1. Sc₄IrCu₂Al [R3̄m], Ag_Cu center, 1-in-8 replacement: r²SCAN a 4.635 Å, lattice constant c 22.86 Å, mean distance between the dopant and its 14 nearest neighbours 3.070 Å, relative variation of the volume per atom 0.997 %